First-principles data

Compound  Case  Theory  Remark  Arrhenius Ea of the reaction from the adsorbed state at 250 °C [eV]  log10 k_fwd (k_fwd in s⁻¹, adsorbed reactant) at 250 °C  lg(k_rev/s⁻¹), T = 250 °C  log10 of the reactive sticking probability at 250 °C
a-SiO2 (4.1 OH/nm²)  reaction OH* + tBuCOOH → O2CtBu* + H2O (tBuCOOH = pivalic acid), 1.45 nm² surface unit cell, gas-phase pressure of 10 Pa  transition-state theory on ωB97M-V//r2SCAN+rVV10  r2SCAN+rVV10 missed its lab check on sticking probabilities; one patch of a glass that a learned potential made; the saddle covers only part of the step; the slab has a lower form  1.20  0.9  7.0  -6.2